Computed values

1. InGaZnO4 in the amorphous phase, In atom (bonded to 6 O; to 5 O without the defect; 2.61 Å from the defect) at interstitial H (charge -1; as a hydroxyl; nearest metals Ga at 2.4 Å, In at 2.6 Å, Ga at 2.7 Å, Zn at 2.8 Å and In at 3.3 Å): HSE06 on r²SCAN geometries (remark: such values missed their lab check, which had only other elements; a learned potential made the glass; it may ionize in a larger cell; metals trap two of the electrons, and in HSE06 such forms are almost never as stable as charge +1) quadrupole coupling constant C_Q of ¹¹⁵In -184 MHz